- (110) CaF2-type CoSi$_{2}$ surface, 3.8 Å film: GGA-PBEsol vacuum work function 4.8 eV [expt.: CoSi2 (Fm-3m): work function = 4.4 eV (approximate mid-value of reported values)]
- TlF-I, 2D form, 1 layer: DFT-LDA electron affinity (EA) 2.6 eV
- (001) tetragonal γ-LiAlO$_{2}$ surface, 9.4 Å film: LAK electron affinity (EA) 2.2 eV
- MoSi in P213, (001) surface, 4.8 Å film: r²SCAN (remark: doubtful) vacuum work function 4.7 eV
- wurtzite AlN, point defect C$_{N}$, 1 in 18: GGA-PBEsol total magnetic moment per cell 1 μ_B, largest single-site spin moment (m$_{max}$) 0.329 μ_B
- tetragonal KCuMnS$_{2}$ in I$\bar{4}$m2, no. 119: GGA-PBEsol (remark: without LO-TO splitting) top zone-centre optical mode 283 cm-1
- (100) tetragonal Cu$_{2}$ZnPbS$_{4}$ surface in I$\bar{4}$, no. 82, 11.1 Å film: revPBE+D3(BJ) (remark: doubtful: it includes the strain energy of another functional's geometry) surface energy per unit area 0.9 J/m²
- open-framework Si (Si24), neutral point defect V$_{Si}$ (site 2 of 3), 36-atom cell: GGA-PBE (remark: doubtful: the moment doesn't fit the electron count, so bands are partly filled on this k-mesh) total magnetic moment per cell 0.733 μ_B, largest single-site spin moment (m$_{max}$) 0.134 μ_B
- Si4GeC3 in P-43m: optB88-vdW (remark: doubtful) D(E) averaged from about 0.4 eV below to about 0.4 eV above E$_{F}$ 0.099 states/eV per atom
- (001) B1 ZrN surface, 18.2 Å film: optB88-vdW D(E) averaged from about 0.2 eV below to about 0.2 eV above E$_{F}$ 0.323 states/eV per atom
- hexagonal NbWMo$_{2}$Se$_{8}$ in P$\bar{6}$m2, no. 187, point defect S$_{Se}$ (site 4 of 4), 1 in 24: rev-vdW-DF2 substitution energy E$_{sub}$ -0.6 eV
- monoclinic Al$_{3}$PAs$_{2}$ in Cm, no. 8, point defect Mg$_{Al}$ (site 2 of 6), 1 in 18: r²SCAN unit cell dimension a 17.36 Å, b 3.974 Å, length of lattice vector c 7.944 Å, average distance from the dopant site to its 4 nearest neighbors 2.536 Å, per-atom volume change ΔV/V$_{0}$ 0.921 %
- (11$\bar{2}$0) B4 MgO surface, 6.6 Å film: DFT-LDA ionization potential (IP) 5.8 eV [expt.: MgO (Fm-3m): ionisation energy = 6.7 eV (MIES)]
- trigonal In$_{2}$SeS in P3m1, no. 156, 2D form, 3 layers: PBE+D3 (remark: doubtful) electron affinity (EA) 4.9 eV
- trigonal PbSbAsO$_{6}$ in P312, no. 149: DFT-LDA formation enthalpy -1.4 eV atom⁻¹
- (11$\bar{2}$0) rhombohedral GaAlPSb surface in R3m, no. 160, 8.2 Å film: GGA-PBE computed minimum direct band gap 0.801 eV
- trigonal HfSSe in P$\bar{3}$m1, no. 164: PBE+D3(BJ) unit cell dimension a 3.657 Å, length of lattice vector c 11.84 Å [expt.: a = 3.682 Å (CdI2 type)]
- monoclinic WGeSn in C2/m, no. 12: PET-OMAD-S (machine-learned potential) atomic volume 17 Å³/atom
- rhombohedral ZrTaC$_{2}$ in R$\bar{3}$m, no. 166, neutral point defect V$_{Ta}$, 28-atom cell, from the pure elements: optB86b-vdW (remark: doubtful: it includes the strain energy of another functional's geometry) E$_{form}$ 6.6 eV
- hexagonal HfZr$_{5}$N$_{6}$ in P$\bar{6}$m2, no. 187, neutral point defect V$_{Zr}$ (site 1 of 3), 36-atom cell, from the pure elements: optB88-vdW (remark: doubtful: it includes the strain energy of another functional's geometry) E$_{form}$ 4.2 eV
- cubic CuNi$_{11}$Al$_{4}$ in Pm$\bar{3}$m, no. 221: DFT-LDA (remark: doubtful: it includes the strain energy of another functional's geometry) energy of mixing ΔE$_{mix}$ (reference states: Cu$_{3}$Al and Ni$_{3}$Al, both in space group Fm$\bar{3}$m) -18.33 meV atom⁻¹
- monoclinic Ba$_{2}$PbSnO$_{6}$ in C2/m, no. 12, neutral point defect V$_{Ba}$, 30-atom cell: GGA-PBE total magnetic moment per cell 1.999 μ_B, largest single-site spin moment (m$_{max}$) 0.141 μ_B
- HfZrO4 in P-4m2, neutral Hf vacancy, 24-atom cell, from the pure elements: GGA-PBE E$_{form}$ 16.1 eV
- (11$\bar{2}$0) rhombohedral VSiC$_{2}$ surface in R3m, no. 160, 4.6 Å film: GGA-PBE (remark: doubtful: it includes the strain energy of another functional's geometry) surface energy per unit area 2.2 J/m²